First-principles data

## TlY(SeO4)2 (space group P-3m1)
DFT-r2SCAN results
electrons per atom (filled shells, Tl 6s): 2.0
band centre from the valence band top (filled shells, Tl 6s): -1.59 eV
electrons per atom (filled shells, Tl 6p): 0.4
band centre from the valence band top (filled shells, Tl 6p): -2.03 eV
electrons per atom (filled shells, Y 4d): 1.1
band centre from the valence band top (filled shells, Y 4d): -3.31 eV

## Mg2CuAl3 (space group P63/mmc)
DFT-r2SCAN results
interband ε2 (0.5 eV): 110
interband ε2 (0.75 eV): 112
interband ε2 (1 eV): 68
interband ε2 (1.25 eV): 52
interband ε2 (1.5 eV): 43
interband ε2 (2 eV): 31

## Zr3Co (space group Cmcm)
DFT-r2SCAN results
interband ε2 (3 eV): 17
interband ε2 (5 eV): 9.7

## Y4Ru3Cu (space group P4/mmm)
DFT-r2SCAN results
absorption of a small sphere in water (400 to 700 nm): 20 μm²/μm³
absorption of a small sphere in water (700 to 1350 nm): 6.2 μm²/μm³